Calculated properties

| compound | space group | case | theory | remark | result |
|---|---|---|---|---|---|
| copper cadmium germanium selenide | Pmn2_1 | Co_{Cu} | DFT-HSE06 | - | (0/+) charge transition level above the VBM 0.88 eV; (0/+) charge transition level below the CBM 0.06 eV |
| antiperovskite Sr3BiN | - | C_{Bi} | DFT-HSE06 | - | (0/+) charge transition level above the VBM 0.13 eV; (0/+) charge transition level below the CBM 0.79 eV; (-/0) charge transition level above the VBM 0.46 eV; (-/0) charge transition level below the CBM 0.46 eV |
| Ca(OH)Cl | P63mc | H vacancy | r2SCAN with HSE06 band edges | - | (0/+) charge transition level above the VBM 1.35 eV; (0/+) charge transition level below the CBM 5.54 eV; (-/0) charge transition level above the VBM 2.79 eV; (-/0) charge transition level below the CBM 4.10 eV |
| SiB3 | Imma | C on Si's site, site 8i at 0.23 0.25 0.56 | DFT-HSE06 | further charges may be stable | (-/0) charge transition level above the VBM 1.66 eV; (-/0) charge transition level below the CBM 0.52 eV |
| magnesium selenate | Pnma | Li_{Mg} | DD-RSH-CAM | further charges may be stable | (0/+) charge transition level above the VBM 2.26 eV |
| La20Al20O60 glass | - | Cl_{i}, averaged over sites | DFT-HSE06 | this method failed its lab check; a learned potential made the glass | (-/0) charge transition level above the VBM 1.06 eV; (-/0) charge transition level below the CBM 4.21 eV |
| MgCdZn2Te4 | I-42m | Va_{Cd} | DFT-HSE06 | further charges may be stable | (0/2+) charge transition level above the VBM 0.22 eV; (0/2+) charge transition level below the CBM 2.02 eV |
| carbon | Fd-3m | P_{C}–P_{C} | DFT-r2SCAN | P_C–P_C(0) is lower with its parts further apart | (0/+) charge transition level above the VBM 3.37 eV |